First-principles data

[LAK on r²SCAN geometries] R3m InGaZnO4 with 11.1% of the In atoms replaced by Hf (1.4×10²¹ cm⁻³), crystal with Ga and Zn in separate layers, periodic array of neutral dopants, at the undoped r2SCAN lattice, site symmetry m, no spin-orbit coupling (remark: not checked against measurements; another form is close in energy, and other methods may prefer it): E_F − E_C (rigid-band approximation, undoped host at the same electron concentration) = 1.309 eV, rigid-band density of states at the Fermi level of the undoped host at the same electron concentration = 2.1e+21 per eV per cm³